First-principles data

amorphous In-Ga-Zn-O (In:Ga:Zn = 2:3:1), Ga atom (bonded to 4 O at 1.83 to 1.93 Å) (the lower in coupling of 2 such), no defects, quench #4 by LAK on r²SCAN geometries (remark: such values missed their lab check; a learned potential made the glass; the sign means little, as η is near 1) → quadrupole coupling C_Q of ⁷¹Ga 14.8 MHz
amorphous-phase Ga2O3, Ga atom (bonded to 4 O; 3.94 Å from the defect) at an O vacancy (charge +2; the missing O was bonded to 3 Ga; nearest metals Ga at 1.6 Å, Ga at 2.0 Å, Ga at 2.1 Å, Ga at 3.6 Å and Ga at 3.6 Å) by HSE06 on r²SCAN geometries (remark: such values missed their lab check; a learned potential made the glass; includes a lasting rearrangement of the glass; the sign means little, as η is near 1) → quadrupole coupling C_Q of ⁷¹Ga 15.0 MHz
ferroelectric orthorhombic hafnium oxide, H(i)-Ti(Hf) complex, charge +2, spin 1/2, about C1 symmetry, nucleus: Hf with 7 O at 2.03 to 2.23 Å, 3.17 Å from the atom with the most spin by r²SCAN on HSE06 geometries (remark: the electron may be partly the host's own) → net spin on the atom (in its Voronoi cell) -0.005 electrons
IrAl (CsCl prototype), Σ3 (111)[1-10] symmetric tilt grain boundary, Ni on Ir site, 1 solute atom per 0.62 nm² by PBEsol (remark: not checked against measurements) → segregation energy from a substitutional site in bulk IrAl (negative if bound) (most stable site) -0.30 eV
gas-phase dissociative electron attachment e⁻ + SbCl3(SMe2) → SbCl2(SMe2)⁻ (as loosely held pieces) + Cl by CCSD(T)//ωB97X-D3(BJ) (remark: not checked against measurements; a ground state's spin is unsure) → thermochemical threshold energy at 0 K 1.48 eV
amorphous In-Zn oxide (In:Zn = 2:1), O atom (of a hydroxyl; neighbours Zn at 1.98 Å (which has 4 O), Zn at 2.22 Å (5 O), In at 2.28 Å (6 O); H at 0.990 Å; 0.99 Å from the defect) at interstitial H (charge -1; as a hydroxyl; nearest metals Zn at 2.1 Å, Zn at 2.4 Å, In at 2.7 Å, In at 2.8 Å and In at 2.9 Å) by LAK ΔSCF on r²SCAN geometries (remark: a learned potential made the glass; it may ionize in a larger cell; metals trap two of the electrons, and in HSE06 such forms are almost never as stable as charge +1; without the cell's charged background, about 0.2 eV higher per unit of positive charge) → core-level O 1s binding-energy shift (relative to its element's mean in the defect-free film) 1.15 eV
single C atom inserted into amorphous Ru80P20, in one cell, at the highest saddle of the easiest endless path, with nearby atoms Ru 1.87, Ru 1.91, Ru 2.09, Ru 2.16, Ru 2.26, Ru 2.36 Å away, without zero-point energy by PBEsol on rescaled r²SCAN geometries (remark: not checked against measurements; for H in metallic glasses such barriers are mostly above the measured ones; a learned potential made the glass) → activation energy of permeation (per atom, from diamond) 1.80 eV, activation energy of diffusion 1.53 eV
Ni(CH2CHCH2)2* dissociation into Ni(CH2CHCH2)(CH2CCH2)* and H* on Si-terminated NiSi2(111) with 15.6 preadsorbed Ni atoms per nm², 1.15 nm² surface supercell by harmonic transition-state theory on rev-vdW-DF2 (remark: this method missed its lab check on clean surfaces' barriers; an adsorbed state may be short-lived; may be too fast, as any rise to the separated fragments isn't counted) → log10 of the forward rate constant in s⁻¹ (200 °C) 4.8, log10 of the forward rate constant in s⁻¹ (300 °C) 6.2, log10 of the forward rate constant in s⁻¹ (400 °C) 7.2
diffusion of Cl along the fcc Cu Σ5 (210)[001] symmetric tilt GB by PBEsol (remark: the same calculation in r2SCAN missed its lab check; may depend on the cell's width) → migration barrier of the Cl interstitial or interstitialcy (along [1-20]) 0.90 eV
a shorted capacitor of wurtzite Al0.67Sc0.33N (0001) on Pt(111) and under Nb-ended NbN(111), 8 cation planes thick, ordered alloy with zigzag chains of the rarer cation, fcc Pt and rock-salt NbN strained to fit the film, abrupt single-domain model, polarized away from the top interface by TASK on r²SCAN+rVV10 geometries (remark: not checked against measurements; the top electrode is strained by up to 5.0%) → out-of-plane electric field in the film (negative if it opposes the polarization) 6.9 MV/cm
InMe3 adsorbed on bare Ge(111), with adatoms and rest atoms (2×2), coverage 0.60 per nm², reacted: split into InC2H6 (on Ge) and CH3 (on Ge), 1 In-C bond opened by RPBE-D3//r²SCAN+rVV10 (remark: the same calculation in r2SCAN+rVV10 missed its lab check; other products may be lower) → reactive adsorption energy from the gas (negative if exothermic) -1.65 eV
reaction Ti(CH3)2Cp2* + H* → Ti(CH3)Cp2* + CH4* on Si/Ti-terminated C54-TiSi2(131) (axes a < b < c) by harmonic transition-state theory on RPBE//rev-vdW-DF2 (remark: only an estimate, as no saddle converged) → log10 of the forward rate constant in s⁻¹ (200 °C, per site at unit coverages) 8.8, log10 of the forward rate constant in s⁻¹ (300 °C, per site at unit coverages) 9.8, log10 of the forward rate constant in s⁻¹ (400 °C, per site at unit coverages) 10.5
gaseous Ni(CO)2(CNMe), name: dicarbonyl(methyl isocyanide)nickel by G0W0@ωB97X-D3(BJ)//ωB97X-D3(BJ) (remark: not checked against measurements) → binding energy of occupied level 7 (counted from the highest, with levels of like energy grouped) 13.6 eV, binding energy of occupied level 8 (counted from the highest, with levels of like energy grouped) 14.1 eV, binding energy of occupied level 9 (counted from the highest, with levels of like energy grouped) 15.3 eV, binding energy of occupied level 10 (counted from the highest, with levels of like energy grouped) 15.4 eV, binding energy of occupied level 11 (counted from the highest, with levels of like energy grouped) 16.8 eV, binding energy of occupied level 12 (counted from the highest, with levels of like energy grouped) 18.3 eV
amorphous indium-gallium oxide (1:5 In:Ga), O atom (bonded to 1 In and 3 Ga; 3.19 Å from the defect) at an O vacancy (charge 0; the missing O was bonded to 3 Ga; nearest metals Ga at 1.5 Å, Ga at 2.0 Å, Ga at 2.1 Å, In at 3.5 Å and Ga at 3.7 Å) by r2SCAN (remark: not checked against measurements; a learned potential made the glass; with the core hole its sign may differ) → initial-state O 1s binding-energy shift (relative to its element's mean in the defect-free film) 0.47 eV, initial-state O 1s binding-energy shift (relative to the same atom without the defect) -0.06 eV
bare W(100) following fluorine adsorption, 15.0 × 10¹⁴ cm⁻² F added, removal of one surface atom as WF6(g), surface unit cell of 0.80 nm² by RPBE//r²SCAN+rVV10 (remark: not checked against measurements; an upper bound; r2SCAN+rVV10's magnetism here may be an artefact) → removal energy (at the easiest site found, with any ligands taken from the surface) 1.99 eV
polar orthorhombic (Pca21) HfO2 with Lu on 6.25% of the cation sites and compensating vacancies on 1.56% of the O sites, clamped to the polar phase's (111) plane at +2% biaxial strain, in its own lowest orientation, one quasi-random Hf30Lu2O63 cell by r²SCAN+rVV10 → effective coordination number of Lu 6.3, mean bond length of Lu 2.229 Å, effective coordination number of Hf 6.6, mean bond length of Hf 2.138 Å, effective coordination number of O 3.4, mean bond length of O 2.142 Å
monoclinic zirconia, Ni(Zr) center, total magnetic moment 2 μB for q = 0 and 1 μB for q = -1 by DD-r²SCAN (remark: the same atoms are lower as another defect; from an extrapolated curve; such values missed their lab check) → relaxation energy (charge 0, from the geometry of charge -1) 1.37 eV, Huang Rhys factor (charge 0, from the geometry of charge -1) 35
α-cristobalite SiO2(101) with 4.9 F per nm², ligand transfer F* + Sn(CH3)4 → CH3* + SnF(CH3)3, which hands CH3 to a top Si atom (originally bonded to 3 O and 1 F), 1.63 nm² cell by RPBE//r²SCAN+rVV10 (remark: not checked against measurements) → adsorption energy before reaction (negative if bound) 0.36 eV, reaction energy (from the separated reactants to the separated products) 0.20 eV, reaction energy (from the separated reactants to the adsorbed products, before desorption) 0.52 eV, desorption energy of the gaseous product -0.32 eV
the reaction Ru(dmbd)(CO)3* + O* → Ru(CH3C(CH2)C(CH2)CH2)(CO)3* + OH* on Ru(10-15), dmbd: 2,3-dimethylbutadiene by harmonic transition-state theory on r²SCAN+rVV10//rev-vdW-DF2 (remark: the same calculation in rev-vdW-DF2 missed its lab check on barriers) → log10 of the forward rate constant in s⁻¹ (200 °C, per site at unit coverages) -3.8, log10 of the forward rate constant in s⁻¹ (300 °C, per site at unit coverages) -0.9, log10 of the forward rate constant in s⁻¹ (400 °C, per site at unit coverages) 1.2, log10 of the backward rate constant in s⁻¹ (300 °C, per site at unit coverages) 0.0
amorphous InGaZnO4 generated with a cooling rate of 3 K/ps, O atom (neighbours Ga at 1.88 Å (which has 4 O), Zn at 1.93 Å (4 O), Zn at 2.08 Å (4 O), Zn at 2.11 Å (4 O); 2.5 Å from the defect) at an O vacancy (charge +2; the missing O was bonded to 1 In, 1 Ga and 2 Zn; nearest metals Zn at 2.1 Å, In at 2.2 Å, Zn at 2.3 Å, Ga at 2.6 Å and Ga at 3.6 Å), broadening width 1 eV, energies corrected to reproduce the experimental peak in ZnO by LAK with a full core hole on r²SCAN geometries (remark: such values missed their lab check; a learned potential made the glass; includes a lasting rearrangement of the glass) → onset of the O K-edge absorption (where the cross-section reaches 0.25 Mb) 532.16 eV, centroid of the O K-edge absorption (over 528 to 548 eV) 538.74 eV, peak energy of the O K-edge absorption (1st of 3 peaks) 534.0 eV, peak energy of the O K-edge absorption (2nd of 3 peaks) 536.1 eV, peak energy of the O K-edge absorption (3rd of 3 peaks) 543.0 eV
amorphous gallium-zinc oxide (1:5 Ga:Zn), Zn atom (bonded to 5 O; to 4 O without the defect; 2.49 Å from the defect) at interstitial H (charge +1; as a hydroxyl; nearest metals Zn at 2.5 Å, Zn at 2.5 Å, Ga at 2.7 Å, Zn at 2.9 Å and Zn at 3.3 Å) by HSE06 on r²SCAN geometries (remark: such values missed their lab check; a learned potential made the glass) → quadrupole coupling C_Q of ⁶⁷Zn -18.2 MHz
P substituting for Ni at the coincidence interface of Pnma NiSi(010) with two sheets of graphene, one solute atom per 1.13 nm², matched at 4:21 surface cells, rotated by 12.6°, graphene strained by 2.4% and 1% by r²SCAN+rVV10 (remark: not checked against measurements; an idealized interface, with no sites tried inside the graphene) → segregation energy from a substitutional site in bulk NiSi (negative if bound) (most stable site) -3.27 eV
an N vacancy with added F near the interface of Si3N4 on the polar faces of GaN, 1.2 Å into the amorphous Si3N4 from interface 1, the Ga face, (0001), of GaN against Si3N4 by HSE06 (remark: one site in one model; this method missed its lab check) → transition level above valence band of GaN (+2/0) 2.31 eV
4H-silicon carbide, S(C)-Mg(Si) complex, 4H polytype, charge +1, spin 1/2, on the quasi-cubic site of C and the quasi-cubic site of Si, about C1 symmetry, nucleus: Si with 4 C at 1.85 to 1.90 Å, 1.85 Å from the atom with the most spin by HSE06 → net spin on the atom (in its Voronoi cell) 0.000 electrons, net s spin on the atom (in its PAW sphere) -0.003 electrons, net p spin on the atom (in its PAW sphere) -0.007 electrons, net d spin on the atom (in its PAW sphere) 0.008 electrons
loss of the acetylacetonate ligand from Al(acac)Cl2* giving AlCl2* + acac* on Al-terminated Ni2Al3(10-11), acac: acetylacetonate by harmonic transition-state theory on r²SCAN+rVV10//rev-vdW-DF2 (remark: the same calculation in rev-vdW-DF2 missed its lab check on barriers; DFT didn't follow the whole path) → log10 of the forward rate constant in s⁻¹ (200 °C) -2.6, log10 of the forward rate constant in s⁻¹ (300 °C) 0.2, log10 of the forward rate constant in s⁻¹ (400 °C) 2.2, log10 of the backward rate constant in s⁻¹ (300 °C, per site at unit coverages) 5.1, log10 of the reaction probability per collision from the gas (300 °C) 0.0
bilayer of a-SiO2 on top of a-InGaZnO4, O atom (bonded to 1 H at 0.99 Å, 1 Si at 1.69 Å and 1 Zn at 2.05 Å; bonded to the added H; 0.2 Å into the amorphous InGaZnO4 from the interface) at an O vacancy with added H and F (charge +2; 0.3 Å into the amorphous InGaZnO4 from the interface) in a stack by PBEsol ΔSCF on HSE06 geometries (remark: atoms' shifts narrowly missed their lab check; one small model of the interface; includes a wider rearrangement of the stack) → core-level O 1s binding-energy shift (relative to the same atom without the defect) 2.62 eV, initial-state part of the O 1s shift (relative to the same atom without the defect) 1.87 eV, final-state (screening) part of the O 1s shift (relative to the same atom without the defect) 0.75 eV
Nb at the Σ11 (113)[1-10] symmetric tilt grain boundary in fcc Rh, one solute atom per 0.84 nm² by PBEsol (remark: the same calculation in r2SCAN missed its lab check) → segregation energy from a substitutional site in bulk Rh (negative if bound) (most stable site) -0.06 eV
amorphous indium-gallium oxide (1:2 In:Ga), Ga atom (bonded to 5 O; to 4 O without the defect; 2.43 Å from the defect) at interstitial H (charge +1; as a hydroxyl; nearest metals Ga at 2.3 Å, Ga at 2.4 Å, In at 2.5 Å, Ga at 3.0 Å and In at 3.0 Å) by r2SCAN (remark: not checked against measurements; a learned potential made the glass; without the cell's charged background, about 0.2 eV higher per unit of positive charge; with the core hole its sign may differ) → initial-state Ga 1s binding-energy shift (relative to its element's mean in the defect-free film) -0.15 eV, initial-state Ga 1s binding-energy shift (relative to the same atom without the defect) 0.10 eV
reaction Hf(N(CH3)2)3(NH2)(Cp)* → Hf(N(CH3)2)3(Cp)* + NH2* on Hf/N-terminated HfN(100) by RPBE//rev-vdW-DF2 (remark: this method puts whole depositions too far uphill) → reaction energy (each species adsorbed separately) 0.50 eV
(111) face of bare platinum, ordered monolayer of the carboxylic acid C8H8O2 (R-COOH → RCOO* + ½ H2, R = benzyl), packing density 4.28 molecules/nm², 2 per supercell by rev-vdW-DF2 (remark: this kind of calculation missed its lab check; such changes were mostly too negative) → change in work function on coating -1.75 eV
dissociation of adsorbed AlHF into AlF* and H* on Al-terminated NiAl(100) by optB88-vdW//rev-vdW-DF2 (remark: this method puts whole depositions too far uphill) → reaction energy (each species adsorbed separately) -0.32 eV
GaSb (110) surface, otherwise clean, reaction AsH3(g) + Cl* → AsH2* + HCl(g) (exchange with a surface group; the molecule's H atom bonds to the surface group's Cl atom, and the rest of the molecule stays on the surface) at a surface Ga atom, H adsorbed on a neighbouring Sb atom, 1.58 nm² slab cell by r²SCAN+rVV10 (remark: not checked against measurements) → activation barrier (from the adsorbed state) 0.84 eV, transition-state energy (relative to the separated reactants) 0.05 eV, reverse barrier (from the adsorbed products) 0.05 eV, overall barrier (largest rise from any state to a later one, desorption included) 1.35 eV